NiMo2As in C2/m was studied in DFT (r2SCAN), where its formation energy equals -0.12 eV/atom. Ga2MnF6 in C2/c was studied in r²SCAN+U, where its formation energy equals -2.68 eV/atom. AgSmO2 in R-3m was studied in DFT (r2SCAN), where its formation energy equals -2.38 eV/atom. Within r²SCAN+U, Mn13Cu11O32 in R32 is found to have a formation energy of -1.50 eV/atom. Hf6Al2N in Fm-3m was studied in DFT (PBEsol), where its formation energy equals -0.59 eV/atom. MnV15Si8O56 in R3 was studied in DFT (r2SCAN), where its formation energy equals -2.53 eV/atom. Within DFT (r2SCAN), Ba2CuScO4 in P4/mmm is found to have a formation energy of -2.80 eV/atom. Within r²SCAN+rVV10, alpha-Al2BaGe2 is found to have a formation energy of -0.51 eV/atom. Ba3SbI3 in I4132 was studied in r²SCAN+rVV10, where its formation energy equals -1.83 eV/atom. CrCd7Hg24Se32 in Cm was studied in r²SCAN+rVV10, where its formation energy equals -0.34 eV/atom. Experiment gives Mg(ClO4)2·2H2O (C2/m) a formation enthalpy of -291.3 kcal/mol for Mg(ClO4)2(H2O)2 (298 K). Within r²SCAN+rVV10, Mg(ClO4)2·2H2O in C2/m is found to have a formation energy of -0.79 eV/atom. Within DFT (r2SCAN), Pd2Mg4La in P42/mnm is found to have a formation energy of -0.53 eV/atom. Within DFT (r2SCAN), MnFeGa in P63/mmc is found to have a formation energy of -0.10 eV/atom. Within DFT (r2SCAN), Al4FePu in Pmma is found to have a formation energy of -0.36 eV/atom. Within r²SCAN+rVV10, hexagonal YGaO3 in P63cm is found to have a formation energy of -3.04 eV/atom. Within DFT (r2SCAN), PdHo2O4 in Cmce is found to have a formation energy of -2.98 eV/atom. Ca4Mg3 in R-3 was studied in DFT (r2SCAN), where its formation energy equals -0.05 eV/atom. Pd2AgF5 in C2/m was studied in r²SCAN+rVV10, where its formation energy equals -1.30 eV/atom. Experiment gives PbWO4 (I41/a) a formation enthalpy of -1121 kJ/mol, or -1.9369 eV/atom (298 K). Within r²SCAN+rVV10, scheelite-type PbWO4 in I41/a is found to have a formation energy of -2.11 eV/atom. MgLi2F4 in P4122 was studied in DFT (r2SCAN), where its formation energy equals -3.44 eV/atom. MnFeCo2P2 in Pmc21 was studied in DFT (r2SCAN), where its formation energy equals -0.48 eV/atom. CsLaCdS3 in Cmcm was studied in r²SCAN+rVV10, where its formation energy equals -1.72 eV/atom. Sr2BaO3 in Immm was studied in r²SCAN+rVV10, where its formation energy equals -2.95 eV/atom. Measurements on MgO (Fm-3m) find a formation enthalpy of -601.6 kJ/mol (298 K, microcrystal). MgO (magnesium oxide) in Pm-3m was studied in r²SCAN+rVV10, where its formation energy equals -2.22 eV/atom.